First-principles data

ordered GaTe0.25Se0.75 [P3m1], Br substitutional on Te (BrTe), site fraction 1/4 by PBE+D3(BJ) => lattice constant a 3.844 Å, lattice constant c 16.06 Å, mean distance from the doped site to its 3 nearest neighbours 2.666 Å, change in volume per atom -0.750 %